Calculated properties

With LDA, we obtain for As substituting for Se (site 2 of 2) in Cd3SeTe2 in P3m1 (1 in 6) a substitution energy E_sub of 1.68 eV. Calculations on O substituting for N in HfZrN in Pmn21 (1 in 8) with PBE (remark: doubtful: it includes the strain energy of another functional's geometry) yield a substitution energy E_sub of -1.59 eV. With MACE-MPA-0 (machine-learned potential), we obtain for cadmium at the gallium position (site 2 of 3) in ordered Ga₀.₆Al₀.₄Sb in Cm (substituted fraction x = 1/9) a substitution energy E_sub of 0.38 eV. Calculations on aluminum at the zinc position in B2 MnZn in Pm-3m (substituted fraction x = 1/16) with r²SCAN+rVV10 (remark: doubtful: it includes the strain energy of another functional's geometry) yield a substitution energy E_sub of 0.00 eV. With PET-OMat-S (machine-learned potential), we obtain for gold at the copper position in LaCu₂Ge₂ in I4/mmm (substituted fraction x = 1/10) a substitution energy E_sub of -0.14 eV. Calculations on aluminum at the germanium position in magnesium germanium phosphide in I-42d (substituted fraction x = 1/8) with PET-OMAD-S+D3(BJ) (machine-learned potential) yield a substitution energy E_sub of -0.36 eV. With PBEsol, we obtain for antimony at the germanium position (next to 1 Ge and 3 Si) in ordered Si₀.₅Ge₀.₅ in Cm (-1% biaxial strain in the (10-10) plane (cubic {211}), 1 in 27 substituted) a substitution energy E_sub of 0.91 eV. Calculations on mercury at the indium position (site 3 of 4) in ordered InSe₀.₇₅S₀.₂₅ in P3m1 (substituted fraction x = 1/16) with PBE+D3(BJ) (remark: doubtful) yield a substitution energy E_sub of 1.14 eV.